Computed values

Cd3SSe2 (Imm2) | CHGNet 0.3.0 (machine-learned potential) | mean atomic volume: 29 Å^3/atom
Ta2Hf2CN3 (P-6m2), W-on-Hf substitution, on 1 of 8 sublattice sites | r²SCAN (remark: doubtful) | substitution energy: 3.6 eV